Calculated properties

PBEsol predicts that Cu6SnWSe7S (R3m, rhombohedral) has a shear modulus (VRH average) of 22.09 GPa, a Hill-averaged Young's modulus of 58.68 GPa, a maximum zone-centre vibrational frequency of the computational cell of 297.8 cm^-1, a mixing enthalpy with respect to F-43m Cu6SnWSe8 and F-43m Cu6SnWS8 of 5.287 meV/atom, a Poisson's ratio (Voigt–Reuss–Hill average) of 0.328 and a speed of sound (longitudinal, polycrystalline) of 3.748 km/s.

WC predicts that Mg2Cd3Te5 (I-4m2, tetragonal) (uniaxial [100] strain of +1.6%) has a mean atomic volume of 33.8 A^3/atom.

HSEsol predicts that Cu2AlBSe4 (I-4, tetragonal) has a calculated bandgap energy of 2.56 eV.

r2SCAN gives Pd2AuGaSn (P3m1, trigonal) a density of states within about 0.2 eV of the Fermi energy of 0.387 states/eV per atom, a Drude ħω_p (rms average over x, y and z) of 6.106 eV, an unscreened plasma energy in the basal plane of 6.719 eV, a Drude ħω_p (c-axis component) of 4.641 eV, a mean ρ0 × λ over crystal directions of 11.54 10⁻¹⁶ Ω m² and a bulk resistivity × MFP, basal plane of 9.798 10⁻¹⁶ Ω m².

HSE06 gives BaLa (P-3m1, trigonal) a density of states within about 0.2 eV of the Fermi energy of 1.272 states/eV per atom, a shear modulus (VRH average) of 7.18 GPa, a Hill-averaged Young's modulus of 18.55 GPa, an elastic constant C11 of 27.93 GPa, an elastic constant C12 of 12.45 GPa and an elastic constant C13 of 4.95 GPa.

MACE-MPA-0 (machine-learned potential) predicts that CdHgS2 (Pmc21, orthorhombic) has a mean atomic volume of 26.7 A^3/atom.

PBEsol gives Ga3Al4P6As (R3m, rhombohedral) (remark: without LO-TO splitting) a maximum zone-center phonon frequency (no LO-TO splitting) of 468 cm^-1.

r2SCAN predicts that LuTaO4 (P2/c, monoclinic) (under uniaxial strain of +2.4% in the [010] direction, other dimensions fixed) has a strain energy per atom of 2.249 meV/atom and a σ (uniaxial, tension positive) of 2.356 GPa.